Computed values

- hexagonal ErCuO2 in P63/mmc, No. 194: HSE06 hybrid DFT volume 14.9 Å³/atom
- monoclinic GaAlSe3 in Cc, No. 9: r²SCAN+rVV10 energy of formation -0.84 eV/atom